First-principles data

| Formula | Case | Method | Remark | Result |
|---|---|---|---|---|
| RuF dissociation step (RuF(a) → Ru(a) + F(a)) on Ru(0001) with an existing silicon adlayer of 15.7 atoms/nm² | 1.02 nm² cell | harmonic transition-state theory on rev-vdW-DF2 | this method missed its lab check on clean surfaces' barriers; the barrier may be too high, as the path starts above the reactants' lowest state; the saddle has no imaginary mode on a rigid slab; the layer is metastable; an earlier saddle may be higher | log10 k$_{f}$(200 °C) in s⁻¹ 6.2; log10 k$_{f}$(300 °C) in s⁻¹ 7.2; log10 k$_{f}$(400 °C) in s⁻¹ 8.0; log10 of the reverse reaction rate per site in s⁻¹ at unit coverages and 300 °C 7.4 |
| elementary step CH$_{3}$C(CH$_{2}$)(CH$_{3}$)N* + * → CH$_{3}$C(CH$_{3}$)N* + CH$_{2}$* on Mo(111) | - | harmonic transition-state theory on optB88-vdW//rev-vdW-DF2 | the same calculation in rev-vdW-DF2 missed its lab check on barriers | log10 k$_{f}$(200 °C) in s⁻¹ 5.9; log10 k$_{f}$(300 °C) in s⁻¹ 7.2; log10 k$_{f}$(400 °C) in s⁻¹ 8.1; log10 of the reverse reaction rate per site in s⁻¹ at unit coverages and 300 °C 4.4 |
| the reaction C2H4* → 2 CH2* on Ir(211) | - | harmonic transition-state theory on r2SCAN+rVV10//rev-vdW-DF2 | the same calculation in rev-vdW-DF2 missed its lab check on barriers | log10 k$_{f}$(200 °C) in s⁻¹ 2.5; log10 k$_{f}$(300 °C) in s⁻¹ 4.4; log10 k$_{f}$(400 °C) in s⁻¹ 5.7; log10 of the reverse reaction rate per site in s⁻¹ at unit coverages and 300 °C 1.1; reactive sticking coefficient at 300 °C (log10) 0.0 |
| splitting of chemisorbed Rh(C$_{2}$H$_{4}$) into a rhodium adatom and adsorbed C$_{2}$H$_{4}$ on Rh(211) | - | harmonic transition-state theory on rev-vdW-DF2 | this method missed its lab check on barriers; the saddle is mainly another motion than the bond's breaking | log10 k$_{f}$(200 °C) in s⁻¹ 7.5; log10 k$_{f}$(300 °C) in s⁻¹ 8.4; log10 k$_{f}$(400 °C) in s⁻¹ 9.0; log10 of the reverse reaction rate per site in s⁻¹ at unit coverages and 300 °C 8.3 |
| *WO$_{2}$Cl$_{2}$ → *WOCl$_{2}$ + *O over W(110) | - | harmonic transition-state theory on r2SCAN+rVV10//rev-vdW-DF2 | the same calculation in rev-vdW-DF2 missed its lab check on barriers; a pose with a barely broken bond is lower; the saddle has no imaginary mode on a rigid slab; it probably has a faster way to split; further bonds break past the saddle | log10 k$_{f}$(200 °C) in s⁻¹ 10.5; log10 k$_{f}$(300 °C) in s⁻¹ 11.0; log10 k$_{f}$(400 °C) in s⁻¹ 11.3 |
| loss of chlorine from Al(CH$_{3}$CH(CH$_{2}$)CH$_{3}$)2Cl* to form Al(CH$_{3}$CH(CH$_{2}$)CH$_{3}$)2* and Cl* on aluminum-terminated Al$_{3}$Ti(110) | - | harmonic transition-state theory on RPBE//rev-vdW-DF2 | - | log10 k$_{f}$(200 °C) in s⁻¹ 8.9; log10 k$_{f}$(300 °C) in s⁻¹ 9.5; log10 k$_{f}$(400 °C) in s⁻¹ 10.0; log10 of the reverse reaction rate per site in s⁻¹ at unit coverages and 300 °C 7.0; reactive sticking coefficient at 300 °C (log10) -9.8 |
| reaction Ti(N(CH3)2)2Cp(NH)* → Ti(N(CH3)2)2CpN* + H* on N/Ti-terminated TiN(100) | - | harmonic transition-state theory on rev-vdW-DF2 | this method missed its lab check on barriers | log10 k$_{f}$(200 °C) in s⁻¹ -2.1; log10 k$_{f}$(300 °C) in s⁻¹ 0.6; log10 k$_{f}$(400 °C) in s⁻¹ 2.6; log10 of the reverse reaction rate per site in s⁻¹ at unit coverages and 300 °C 7.1 |